DFT results

Al2NP (P3m1, #156), (0001) plane strained biaxially by -0.75% / DFT (PBE) / calculated band-gap energy 0.00 eV
ordered W0.25Mo0.75S2 (Imm2, #44) / PET-OMat-S+D3(BJ) (machine-learned potential) / VRH shear modulus G 36.83 GPa / Hill Young's modulus E_H 91.70 GPa / isotropic Poisson ratio (VRH) 0.245
Ti2SiGe (P-6m2), -0.8% biaxial strain in the (0001) plane / optB88-vdW / average volume per atom 17.7 Å³ per atom
FeSi-type cobalt monosilicide / hybrid DFT (HSE06) / calculated band-gap energy 0.00 eV